According to r2SCAN molecular dynamics, a recoiling Se atom in WSe2 (2H polytype, bonded to 3 W, 150-atom cell at 0 K, at r2SCAN+rVV10's lattice, kicked along [-0.11 -0.89 1 -0.55], 104° from pointing at a bonded neighbour, on a line that passes 1.2 Å from the Se atom 4.9 Å ahead) (remark: may be off, as a trajectory didn't conserve energy well) has a maximum kinetic energy of any atom other than the PKA at a recoil energy of 11.9 eV of 0.4 eV.
According to r2SCAN + Landauer transport, Mn-for-Ti substitution at the (113) twin boundary of C54-TiSi2 (solute coverage 2.79 nm⁻², axes a < b < c) (remark: this method missed its lab check on pure metals' clean boundaries; what a magnetic solute adds depends strongly on the functional; the functionals differ on the solute's moment; may not be converged) has a solute contribution to the specific grain boundary resistance of 0.25 fΩ m², a RA product of 1.92 fΩ m², a mean electron reflection probability of 53.5 % and a Landauer G/A of 0.2788 ×10¹⁵ S/m².